{"formula": "Ni(tmeda)Cl2 adsorbed on Al-terminated NiAl(100)", "case": "tmeda: tetramethylethylenediamine", "xc": "r2SCAN+rVV10//rev-vdW-DF2", "remark": "the same calculation in rev-vdW-DF2 missed its lab check on binding energies; may be bound too weakly, as this method favours another spin; some starts fell apart, so it may be short-lived", "adsorption free energy in the harmonic approximation at 200 °C and 10 Pa [eV]": -3.48, "adsorption free energy in the harmonic approximation at 300 °C and 10 Pa [eV]": -3.20, "adsorption free energy in the harmonic approximation at 400 °C and 10 Pa [eV]": -2.93}
{"formula": "CH3C(CH2)NH2 adsorbed on Al/Cu-terminated η2-CuAl(001) (axes b < c < a)", "xc": "r2SCAN+rVV10//rev-vdW-DF2", "remark": "the same calculation in rev-vdW-DF2 missed its lab check on binding energies", "adsorption free energy in the harmonic approximation at 200 °C and 10 Pa [eV]": -0.61, "adsorption free energy in the harmonic approximation at 300 °C and 10 Pa [eV]": -0.32, "adsorption free energy in the harmonic approximation at 400 °C and 10 Pa [eV]": -0.02}
{"formula": "AlF on Al-terminated ZrAl3(110) with the ZrAl₃-type (D0₂₃) structure", "xc": "rev-vdW-DF2", "remark": "this method missed its lab check on binding energies", "adsorption free energy in the harmonic approximation at 200 °C and 10 Pa [eV]": -0.51, "adsorption free energy in the harmonic approximation at 300 °C and 10 Pa [eV]": -0.28, "adsorption free energy in the harmonic approximation at 400 °C and 10 Pa [eV]": -0.06}
{"formula": "SiH3CH3(ads) on Mo5Si3(110) with Si termination", "xc": "RPBE//rev-vdW-DF2", "remark": "the same calculation in rev-vdW-DF2 missed its lab check on binding energies; some starts fell apart, so it may be short-lived", "adsorption free energy in the harmonic approximation at 200 °C and 10 Pa [eV]": 0.71, "adsorption free energy in the harmonic approximation at 300 °C and 10 Pa [eV]": 0.96, "adsorption free energy in the harmonic approximation at 400 °C and 10 Pa [eV]": 1.21}